Calculated properties

crystal, space group, case, functional, remark, result
rhombohedral MnSiN₂, "R-3m, no. 166", -, SevenNet-l3i5 (machine-learned potential), not the ground state; doubtful: it relaxed to a cell whose proportions differ from the given one's by over 8%, formation energy -0.10 eV/atom
tetragonal Cu₂MnGeS₄, "I-42m, no. 121", -, DFT (r2SCAN), -, onset of strong absorption (10 per μm) 1.983 eV; reflectance at 589 nm 29.33 %; refractive index at 589 nm 3.248; extinction coefficient at 589 nm 0.581; refractive index at 193 nm 2.218; extinction coefficient at 193 nm 1.568
monoclinic In₂Al₃N₅, "C2/m, no. 12", -1% biaxial strain parallel to (001), DFT-PBEsol, -, volume 10.0 Å³/atom
orthorhombic Nb₃SiC, "Cmcm, no. 63", -, PET-MAD-S 1.6 (machine-learned potential), -, formation energy -0.75 eV/atom
baddeleyite-type HfO₂, -, "(001)-plane biaxial strain: -2.25%, cell clamped out of plane", DFT-PBEsol, -, mean electron effective mass 1.09 m_e
monoclinic Ta₂NbMo₆, "C2/m, no. 12", -, hybrid DFT (HSE06), -, volume 16.1 Å³/atom
tetragonal YbFeIn₅, "P4/mmm, no. 123", -, DFT (r2SCAN), not the ground state; 4f moments left out, net magnetic moment 0.33 μB/atom
tetragonal Sr₂Ca₂Sb₂Se, "I4/mmm, no. 139", -, SevenNet-0 (machine-learned potential), -, shear modulus (Hill average) 9.19 GPa; Young's modulus (Hill average) 25.09 GPa; elastic constant C11 67.58 GPa; elastic constant C12 12.20 GPa; elastic constant C13 11.54 GPa; elastic constant C33 73.13 GPa